MoN₂Zn(11-20) slab in P6₃/mmc, 4.3 Å thick layer
functional: DFT-r2SCAN
average nearest-neighbor distance ⟨dNN⟩: 1.883 Å
distance between the top and bottom atomic planes of the slab: 3.239 Å
separation of the closest pair of atoms: 1.836 Å

Ni₈Ta₅(10-11) slab in R-3m, 12.2 Å thick layer
functional: DFT-r2SCAN
average nearest-neighbor distance ⟨dNN⟩: 2.448 Å
distance between the top and bottom atomic planes of the slab: 11.58 Å
separation of the closest pair of atoms: 2.267 Å

LaMnSi(100) slab in P4/nmm, 4.0 Å thick layer
functional: DFT-PBEsol
average nearest-neighbor distance ⟨dNN⟩: 2.511 Å
distance between the top and bottom atomic planes of the slab: 2.238 Å
separation of the closest pair of atoms: 2.362 Å

Co₄Cu₃(11-20) slab in R-3m, 6.2 Å thick layer
functional: DFT-r2SCAN
average nearest-neighbor distance ⟨dNN⟩: 2.376 Å
distance between the top and bottom atomic planes of the slab: 4.930 Å
separation of the closest pair of atoms: 2.324 Å

AuBaMg, film with its surfaces parallel to the (101) planes, thickness t ≈ 12 Å (ordered-cell indices), Ge substitution at the outermost Au sites
functional: DFT-PBEsol
average nearest-neighbor distance ⟨dNN⟩: 2.912 Å
out-of-plane distance between the outermost atoms: 10.70 Å
distance from a substituted site to the nearest host atom in the film: 2.603 Å

MgAgP in F-43m, (110) surface, 8.6 Å film
functional: DFT-HSE06
average nearest-neighbor distance ⟨dNN⟩: 2.578 Å
distance between the top and bottom atomic planes of the slab: 6.549 Å
separation of the closest pair of atoms: 2.545 Å

CMg₂Ni₄(001) slab in I4₁/amd, 16.8 Å thick layer
functional: DFT-r2SCAN
average nearest-neighbor distance ⟨dNN⟩: 2.084 Å
distance between the top and bottom atomic planes of the slab: 15.29 Å
separation of the closest pair of atoms: 1.816 Å

ScSnSr(100) slab in P4/nmm, 7.2 Å thick layer
functional: DFT-r2SCAN
average nearest-neighbor distance ⟨dNN⟩: 3.107 Å
distance between the top and bottom atomic planes of the slab: 4.685 Å
separation of the closest pair of atoms: 2.871 Å

CaAu2AgAl2 in P-3m1, (11-20) surface, 6.6 Å film
functional: DFT-r2SCAN
average nearest-neighbor distance ⟨dNN⟩: 2.701 Å
distance between the top and bottom atomic planes of the slab: 4.581 Å
separation of the closest pair of atoms: 2.548 Å

AcAsOZn(100) slab in P4/nmm, 8.3 Å thick layer
functional: DFT-HSE06
average nearest-neighbor distance ⟨dNN⟩: 2.423 Å
distance between the top and bottom atomic planes of the slab: 6.351 Å
separation of the closest pair of atoms: 2.327 Å

Ce₂PbPd₂(100) slab in P4/mbm, 7.8 Å thick layer
functional: DFT-r2SCAN
average nearest-neighbor distance ⟨dNN⟩: 2.876 Å
distance between the top and bottom atomic planes of the slab: 6.173 Å
separation of the closest pair of atoms: 2.791 Å

Ba₂Pt₃Zn₆(10-10) slab in P-62m, 13.5 Å thick layer
functional: DFT-r2SCAN
average nearest-neighbor distance ⟨dNN⟩: 2.654 Å
distance between the top and bottom atomic planes of the slab: 11.60 Å
separation of the closest pair of atoms: 2.468 Å

Ta5Fe in P4/mmm, (110) surface, 4.5 Å film
functional: DFT-PBEsol
average nearest-neighbor distance ⟨dNN⟩: 2.525 Å
distance between the top and bottom atomic planes of the slab: 2.127 Å
separation of the closest pair of atoms: 2.364 Å

Al₂Rh₃W, film with its surfaces parallel to the (101) planes, t_film ≈ 11 Å, surface ∥ parent {301}_tet, Ti replacing the outermost Al
functional: DFT-PBEsol
average nearest-neighbor distance ⟨dNN⟩: 2.522 Å
out-of-plane distance between the outermost atoms: 10.31 Å
distance from a substituted site to the nearest host atom in the film: 2.425 Å

L12 Pd₃V(111) slab, 4.4 Å thick layer
functional: DFT-r2SCAN
average nearest-neighbor distance ⟨dNN⟩: 2.555 Å
distance between the top and bottom atomic planes of the slab: 2.322 Å
separation of the closest pair of atoms: 2.555 Å

HfMn4P2 in P42/mnm, (100) surface, 10.1 Å film
functional: DFT-PBEsol
remark: doubtful
average nearest-neighbor distance ⟨dNN⟩: 2.324 Å
distance between the top and bottom atomic planes of the slab: 9.636 Å
separation of the closest pair of atoms: 2.219 Å

GeHgS(11-20) slab in P3m1, 10.7 Å thick layer
functional: DFT-r2SCAN
average nearest-neighbor distance ⟨dNN⟩: 2.516 Å
distance between the top and bottom atomic planes of the slab: 9.022 Å
separation of the closest pair of atoms: 2.269 Å

CoFeNi₃(100) slab in I4mm, 3.7 Å thick layer
functional: DFT-r2SCAN
average nearest-neighbor distance ⟨dNN⟩: 2.321 Å
distance between the top and bottom atomic planes of the slab: 2.307 Å
separation of the closest pair of atoms: 2.184 Å

As₂Ni₅Sn(001) slab in Immm, 16.7 Å thick layer
functional: DFT-r2SCAN
average nearest-neighbor distance ⟨dNN⟩: 2.364 Å
distance between the top and bottom atomic planes of the slab: 15.77 Å
separation of the closest pair of atoms: 2.296 Å

La2NiAl4Ge2 in I4/mmm, (100) surface, 6.3 Å film
functional: DFT-r2SCAN
average nearest-neighbor distance ⟨dNN⟩: 2.644 Å
distance between the top and bottom atomic planes of the slab: 4.348 Å
separation of the closest pair of atoms: 2.331 Å

SScZr(100) slab in P4/nmm, 5.4 Å thick layer
functional: DFT-r2SCAN
average nearest-neighbor distance ⟨dNN⟩: 2.512 Å
distance between the top and bottom atomic planes of the slab: 3.886 Å
separation of the closest pair of atoms: 2.458 Å

GaMg₂(10-10) slab in P-62m, 6.7 Å thick layer
functional: DFT-r2SCAN
average nearest-neighbor distance ⟨dNN⟩: 2.785 Å
distance between the top and bottom atomic planes of the slab: 5.042 Å
separation of the closest pair of atoms: 2.731 Å

Al₃Pt₂, film with its surfaces parallel to the (11-20) planes, thickness ~8 Å, Ge replacing the outermost Al atoms
functional: DFT-PBEsol
average nearest-neighbor distance ⟨dNN⟩: 2.510 Å
out-of-plane distance between the outermost atoms: 6.677 Å
distance from a substituted site to the nearest host atom in the film: 2.499 Å

Cu₃Si(111) slab in Pm-3m, 10.4 Å thick layer
functional: DFT-r2SCAN
average nearest-neighbor distance ⟨dNN⟩: 2.509 Å
distance between the top and bottom atomic planes of the slab: 8.427 Å
separation of the closest pair of atoms: 2.475 Å

ScZrZn2 in Cmcm, (010) surface, 4.7 Å film
functional: DFT-r2SCAN
average nearest-neighbor distance ⟨dNN⟩: 2.733 Å
distance between the top and bottom atomic planes of the slab: 3.110 Å
separation of the closest pair of atoms: 2.588 Å

InNi₂Sc₂(100) slab in P4/mbm, 10.6 Å thick layer
functional: DFT-r2SCAN
average nearest-neighbor distance ⟨dNN⟩: 2.593 Å
distance between the top and bottom atomic planes of the slab: 9.260 Å
separation of the closest pair of atoms: 2.506 Å

MgTi(101) slab in P4/nmm, 16.4 Å thick layer
functional: DFT-r2SCAN
average nearest-neighbor distance ⟨dNN⟩: 2.812 Å
distance between the top and bottom atomic planes of the slab: 15.18 Å
separation of the closest pair of atoms: 2.652 Å

Co₂Fe₄Mn₃Ni(110) slab in Pmmm, 6.0 Å thick layer
functional: DFT-PBEsol
remark: doubtful
average nearest-neighbor distance ⟨dNN⟩: 2.408 Å
distance between the top and bottom atomic planes of the slab: 4.140 Å
separation of the closest pair of atoms: 2.381 Å

ordered ZrSe₀.₅Te₁.₅ in P-3m1, isolated sheet, 2 ML
functional: r²SCAN+D3(BJ)
average nearest-neighbor distance ⟨dNN⟩: 2.814 Å
out-of-plane distance between the outermost atoms: 10.32 Å
average layer-to-layer distance: 6.696 Å

Ti3ZnAl in Cmcm, (010) surface, 10.3 Å film
functional: DFT-r2SCAN
average nearest-neighbor distance ⟨dNN⟩: 2.763 Å
distance between the top and bottom atomic planes of the slab: 7.827 Å
separation of the closest pair of atoms: 2.753 Å

MgPSe₃ in R-3, isolated sheet, 2 ML
functional: HSE06+D3
average nearest-neighbor distance ⟨dNN⟩: 2.295 Å
out-of-plane distance between the outermost atoms: 10.34 Å
average layer-to-layer distance: 6.919 Å

RuCo2Al3 in P4/mmm, (110) surface, 6.1 Å film
functional: DFT-PBEsol
average nearest-neighbor distance ⟨dNN⟩: 2.448 Å
distance between the top and bottom atomic planes of the slab: 4.159 Å
separation of the closest pair of atoms: 2.365 Å